First-principles data

The reaction SiCl4 → SiCl3* + Cl* (opening one of the surface's Si-O bonds) on dehydrated amorphous SiO2 with 1.4 free OH groups per nm² and strained, exposed Si atoms (1.45 nm² cell, gas at 10 Pa) was studied in transition-state theory on r2SCAN+rVV10 (remark: this method missed its lab check on sticking probabilities; one patch of a glass that a learned potential made; the product can fall back, so it assumes a further step that takes 1 s; the slab has a lower form), where its log10 of the net turnover frequency in s⁻¹ at 150 °C, neglecting competing reactions equals -2.1, its log10 of the net turnover frequency in s⁻¹ at 250 °C, neglecting competing reactions equals -1.7, its log10 of the net turnover frequency in s⁻¹ at 350 °C, neglecting competing reactions equals -2.1 and its log10 of the net turnover frequency in s⁻¹ at 450 °C, neglecting competing reactions equals -3.4. The reaction [C4H8O]* + Mo(CO)6 → [C4H8O]Mo(CO)5* + CO at a full inhibitor layer of butanal (bound by butanal → C4H8O*; 0.9 per nm²) on a-Si3N4 slab terminated by NH2 (4.3 nm⁻²) and NH (4.3 nm⁻²) (1.16 nm² cell, gas at 10 Pa) was studied in transition-state theory on r2SCAN+rVV10 (remark: not checked against measurements; a higher saddle may lie on the way; from a constrained structure, not a true saddle; its edge-sharing tetrahedra may be unusually reactive; one patch of a glass that a learned potential made; the separated products may be too high; the slab has a lower form; with estimated vibrations), where its log10 of the net turnover frequency in s⁻¹ at 150 °C, neglecting competing reactions equals -23.8, its log10 of the net turnover frequency in s⁻¹ at 250 °C, neglecting competing reactions equals -19.3 and its log10 of the net turnover frequency in s⁻¹ at 350 °C, neglecting competing reactions equals -16.2. Within transition-state theory on r2SCAN+rVV10, the reaction Hf(NMe2)4 → C8H23HfN4* + H* (by C-H scission; Hf(NMe2)4 = tetrakis(dimethylamido)hafnium) at a full inhibitor layer of butanoic acid (bound by nPrCOOH → C4H7O2* + ½ H2; 6.3 per nm²) on clean Ru(0001) (1.57 nm² cell, gas at 10 Pa) (remark: not checked against measurements; from a constrained structure, not a true saddle; the final products' energy is unknown; the inhibitors move aside, over an unknown barrier; with estimated vibrations) is found to have a log10 of the net turnover frequency in s⁻¹ at 150 °C, neglecting competing reactions of -84.8, a log10 of the net turnover frequency in s⁻¹ at 250 °C, neglecting competing reactions of -69.9 and a log10 of the net turnover frequency in s⁻¹ at 350 °C, neglecting competing reactions of -59.7. Within transition-state theory on rev-vdW-DF2//r2SCAN+rVV10, the reaction SiH2Cl2 → SiH2Cl* + Cl* on OH-terminated amorphous Al2O3 (7.2 OH nm⁻²) (1.11 nm² cell, gas at 10 Pa) (remark: this method missed its lab check on sticking probabilities; a product has no bond to the surface, and might desorb; includes a surface proton's move; one patch of a glass that a learned potential made; other bonds change too; the product can fall back, so it assumes a further step that takes 1 s; the slab has a lower form; with estimated vibrations) is found to have a log10 of the net turnover frequency in s⁻¹ at 150 °C, neglecting competing reactions of -6.1, a log10 of the net turnover frequency in s⁻¹ at 250 °C, neglecting competing reactions of -7.6, a log10 of the net turnover frequency in s⁻¹ at 350 °C, neglecting competing reactions of -8.6 and a log10 of the net turnover frequency in s⁻¹ at 450 °C, neglecting competing reactions of -9.3.